[DFT-PBE] InGa5P3As3 [P3m1], at 3 GPa: volumetric strain = -4.091 %